With DFT (r2SCAN), we obtain for Y2CoPt (P4/mmm) a C12 of 59.38 GPa, a C13 of 56.74 GPa, a C33 of 165.9 GPa, a C44 of 44.07 GPa, a highest spin moment of any atom of 1.473 μB and a Poisson's ratio ν_H in the Hill approximation of 0.279. With DFT (r2SCAN), we obtain for VO2 (Fm-3m) a C12 of 159.9 GPa, a C44 of 63.98 GPa, a highest spin moment of any atom of 1.178 μB, a Poisson's ratio ν_H in the Hill approximation of 0.343, an aggregate compressional wave velocity V_P of 8.755 km s⁻¹ and a speed of sound (shear waves, polycrystal) of 4.280 km s⁻¹. Calculations on MnV2Ti (Fm-3m) (lattice parameters set to TiV2Mo values) with DFT-PBEsol yield a C12 of 63.99 GPa, a C44 of 18.09 GPa, a highest spin moment of any atom of 0.186 μB, a Poisson's ratio ν_H in the Hill approximation of 0.368, an aggregate compressional wave velocity V_P of 4.905 km s⁻¹ and a speed of sound (shear waves, polycrystal) of 2.238 km s⁻¹.